DFT results

compound	space group	case	theory	result
Cs2SnCl4Br2	C2/m	-	r2SCAN	effective mass of electrons 0.70 m_0
AcSBr	P4/nmm	-1.2% uniaxial strain along [001]	HSE06	theoretical E_gap 4.2 eV
Ga7As2Sb5	R3m	-	r2SCAN	ΔEf -0.3 eV/atom
Al4PAs2Sb	P-42m	-	SCAN+rVV10	mean atomic volume 24 Å3/atom